Simulation summary

We ran PBEsol+U+V (U and V by linear response) on tetragonal FeNaO2 (space group I-42d, #122) (element: Fe) and found that its highest PBEsol+U+V on-site magnetic moment is 3.61 μB.